{"compound": "rhombohedral cadmium metastannate (CdSnO3)", "space_group": "R3c", "method": "r²SCAN", "density [g/cm³]": 7.481, "mean distance to the nearest neighbour [Å]": 2.081, "lattice constant a [Å]": 5.531, "lattice constant c [Å]": 14.03, "mean distance from Cd to its 3 nearest neighbours [Å]": 2.210, "expt.": "CdSnO3 (perovskite type, Pnma): density 7.615 g/cm³ (X-ray cell volume)"}
{"compound": "HfMnPtRh", "space_group": "F-43m", "method": "r²SCAN", "density [g/cm³]": 13.60, "mean distance to the nearest neighbour [Å]": 2.762, "lattice constant a [Å]": 6.379, "mean distance from the Pt site to its 8 nearest neighbours [Å]": 2.762}